Q: What does MS-PBEl give for a neutral titanium-on-iridium antisite defect in Ti2IrRh9 (P4/mmm) (48-atom supercell)?
A: The density of states N(E) averaged over approximately EF ± 0.4 eV is 0.765 states/eV per atom.